With G₀W₀@r2SCAN, plus r2SCAN's shift by spin-orbit coupling, we obtain for Cu2ZnSiS4 (space group Pmn21) (on the r2SCAN structure) a calculated bandgap of 2.76 eV. Measurements on it find a band gap of 2.99 eV (wurtz-stannite, indirect, E perpendicular to c, extrapolated to 0 K).

With r2SCAN meta-GGA, we obtain for GaRhLa4 (space group C2/c) an electric field gradient Vzz at Rh of 16.5 ×10²¹ V/m², a Rh-site field-gradient asymmetry parameter of 0.10, an electric field gradient Vzz at Ga of 4.85 ×10²¹ V/m², a Ga-site field-gradient asymmetry parameter of 0.43, an absolute value of the nuclear quadrupole coupling constant of gallium of 20.1 MHz and a max. NQR freq. (Ga) of 10.3 MHz.

Calculations on IrRh3Ca2P4 (space group P-4m2) with r2SCAN meta-GGA yield an electric field gradient Vzz at Ir of -4.63 ×10²¹ V/m² and an Ir-site field-gradient asymmetry parameter of 0.00.

With r2SCAN meta-GGA, we obtain for SrO3 (space group Aea2) (evaluated at temperature T = 300 K) a four-phonon percentage of the total scattering rate of heat-carrying phonons of 22 and a percent of lattice heat conduction due to interband phonon tunneling of 7.